Simulation summary

DFT (r2SCAN) run on La3Ga4Cl [I4/mcm], Ge incorporated on the Ga sublattice, 1/16 substitution finished: unit-cell edge length a = 8.186 Å, c-axis length = 11.43 Å, mean distance between the dopant and its 3 nearest neighbours = 2.669 Å, change in cell volume per atom = -0.274 %